Computed values

amorphous Si3N4 with 4.3 NH2 and 4.3 NH per nm², reaction [C2H3O2]* + HfCp2Cl2 → Cl* + [C2H3O2]Hf(C5H5)2Cl (HfCp2Cl2 = dichlorobis(cyclopentadienyl)hafnium) at a full inhibitor layer of acetic acid (bound by AcOH + NH2* → C2H3O2* + NH3; 4.3 per nm²), less one molecule per cell,, 1.16 nm² cell
functional: HSE06-D3(BJ)//r²SCAN+rVV10
remark: not checked against measurements; its edge-sharing tetrahedra may be unusually reactive; one patch of a glass that a learned potential made; the slab has a lower form
E<sub>TS</sub> relative to the separated reactants: 1.51 eV
energy barrier with respect to the adsorbed state: 2.63 eV
reaction energy from the separated reactants to the adsorbed products: -0.58 eV
E(separated products) − E(separated reactants): 0.36 eV

pristine TiN(100), reaction TiCl4 → TiCl3* + Cl* at a full inhibitor layer of bis(dimethylamino)dimethylsilane (bound by SiMe2(NMe2)2 → SiC4H12N* + C2H6N*; 1.1 per nm²), 1.78 nm² cell
functional: optB88-vdW//r²SCAN+rVV10
remark: not checked against measurements
E<sub>TS</sub> relative to the separated reactants: -2.43 eV
energy barrier with respect to the adsorbed state: 0.26 eV
TS energy on the inhibited surface relative to that on the uninhibited surface, each at its best site: 0.37 eV
reaction energy from the separated reactants to the adsorbed products: -2.83 eV

methylated amorphous SiO2 (a model of SiOCH), with 2.8 Si-CH3 and 1.4 OH per nm², reaction C-H* + RuO4 → C-(RuO4·H)* at a full inhibitor layer of pivalic acid (bound by tBuCOOH + OH* → C5H9O2* + H2O; 0.7 per nm²), 1.45 nm² cell
functional: rev-vdW-DF2//r²SCAN+rVV10
remark: not checked against measurements; one patch of a glass that a learned potential made; the slab may have a lower form
E<sub>TS</sub> relative to the separated reactants: 0.96 eV
energy barrier with respect to the adsorbed state: 1.42 eV
TS energy on the inhibited surface relative to that on the uninhibited surface, each at its best site: 0.13 eV
reaction energy from the separated reactants to the adsorbed products: -0.53 eV

a-Al<sub>2</sub>O<sub>3</sub> slab with 7.2 surface OH per nm², reaction [C4H10O3P]* + Mo(CO)6 → [C4H10O3P]Mo(CO)5* + CO at a full inhibitor layer of butylphosphonic acid (bound by BuPO3H2 + OH* → PC4H10O3* + H2O; 5.4 per nm²), 1.11 nm² cell
functional: rev-vdW-DF2//r²SCAN+rVV10
remark: not checked against measurements; a higher saddle may lie on the way; from a constrained structure, not a true saddle; one patch of a glass that a learned potential made; the constraint may raise the top; the reference layer relaxed to a lower form; the slab has a lower form
E<sub>TS</sub> relative to the separated reactants: 2.04 eV
energy barrier with respect to the adsorbed state: 2.43 eV

bare Mo(110), reaction [C6H5N]H* + GaCl3 → [C6H5N]GaCl2* + HCl at a full inhibitor layer of aniline (bound by aniline → C6H6N* + ½ H2; 2.6 per nm²), 1.54 nm² cell
functional: optB88-vdW//r²SCAN+rVV10
remark: not checked against measurements; from a constrained structure, not a true saddle; the true top may be higher
E<sub>TS</sub> relative to the separated reactants: 0.53 eV
energy barrier with respect to the adsorbed state: 2.00 eV

clean copper (111) surface, reaction [C4H9O3P]H* + HfCp(NMe2)3 → [C4H9O3P]Hf(C5H5)(NMe2)2* + HNMe2 (HfCp(NMe2)3 = (cyclopentadienyl)tris(dimethylamido)hafnium) at a full inhibitor layer of butylphosphonic acid (bound by BuPO3H2 → PC4H10O3* + ½ H2; 5.4 per nm²), less one molecule per cell,, 1.48 nm² cell
functional: optB88-vdW//r²SCAN+rVV10
remark: not checked against measurements; from a constrained structure, not a true saddle; the reference layer relaxed to a lower form
E<sub>TS</sub> relative to the separated reactants: 1.08 eV
energy barrier with respect to the adsorbed state: 1.84 eV

bare W(110), reaction MoCp2H2 → C10H11Mo* + H* (by C-H scission; MoCp2H2 = bis(cyclopentadienyl)dihydridomolybdenum) at a full inhibitor layer of (dimethylamino)trimethylsilane (bound by SiMe3(NMe2) → SiC5H14N* + ½ H2; 2.0 per nm²), 1.48 nm² cell
functional: rev-vdW-DF2//r²SCAN+rVV10
remark: not checked against measurements; other bonds change too; the inhibitors move aside, over an unknown barrier; the top may be a constrained point on the way into the layer
E<sub>TS</sub> relative to the separated reactants: 1.72 eV

clean ruthenium (0001) surface, reaction RuCp2 → C10H9Ru* + H* (by C-H scission; RuCp2 = bis(cyclopentadienyl)ruthenium) at a full inhibitor layer of trimethoxy(propyl)silane (bound by Si(nPr)(OMe)3 → SiC6H15O3* + ½ H2; 1.9 per nm²), less one molecule per cell,, 1.57 nm² cell
functional: optB88-vdW//r²SCAN+rVV10
remark: not checked against measurements; the top may be a constrained point on the way into the layer
E<sub>TS</sub> relative to the separated reactants: -0.39 eV
TS energy on the inhibited surface relative to that on the uninhibited surface, each at its best site: 1.17 eV

amorphous phase of HfSiO<sub>4</sub>, reaction Si-O + H2O → Si-OH + H-O of one molecule with one Si-O bond, at one 1.62 Å bond picked as typical, with the attacked Si bonded to 4 O, and the leaving O to 2 Si at an angle of 140° to the bond
functional: PBE0-D3(BJ) on r²SCAN+rVV10 geometries
remark: barely checked against measurements; a learned potential made the glass; probably about 0.2 eV too low, to judge by coupled cluster on molecules; the search is unsure in glasses with a metal; the highest of 2 saddles
ΔE‡ (relative to the separated gas molecule and glass): 1.54 eV

wurtzite CoO(0001) with 5.7 bridging OH per nm² (a model of native cobalt oxide), reaction [C6H6N]* + Ru(EtCp)2 → EtCp* + [C6H6N]Ru(EtCp) (Ru(EtCp)2 = bis(ethylcyclopentadienyl)ruthenium) at a full inhibitor layer of aniline (bound by aniline + OH* → C6H6N* + H2O; 3.6 per nm²), less one molecule per cell,, 1.40 nm² cell
functional: HSE06-D3(BJ)//r²SCAN+rVV10
remark: not checked against measurements; from a constrained structure, not a true saddle
E<sub>TS</sub> relative to the separated reactants: 2.25 eV
energy barrier with respect to the adsorbed state: 3.36 eV

a-HfO<sub>2</sub> slab with 6.7 surface OH per nm², reaction O-H* + HfCl4 → O-HfCl3* + HCl at a full inhibitor layer of butylphosphonic acid (bound by BuPO3H2 + OH* → PC4H10O3* + H2O; 3.3 per nm²), less one molecule per cell,, 1.19 nm² cell
functional: rev-vdW-DF2//r²SCAN+rVV10
remark: not checked against measurements; an unconfirmed saddle; one patch of a glass that a learned potential made
E<sub>TS</sub> relative to the separated reactants: -1.23 eV
energy barrier with respect to the adsorbed state: 0.28 eV
TS energy on the inhibited surface relative to that on the uninhibited surface, each at its best site: 0.08 eV

amorphous SrTiO3, reaction Ti-O + H2O → Ti-OH + H-O of one molecule with one Ti-O bond, at one 1.78 Å bond picked as typical, with the attacked Ti bonded to 4 O, and the leaving O to 1 Ti and 3 Sr at angles of 99°, 108° and 133° to the bond
functional: rev-vdW-DF2 on r²SCAN+rVV10 geometries
remark: barely checked against measurements; a learned potential made the glass; other bonds change too; probably about 0.2 eV too low, to judge by coupled cluster on molecules; the search is unsure in glasses with a metal; the attacked bond doesn't fully break
ΔE‡ (relative to the separated gas molecule and glass): 0.70 eV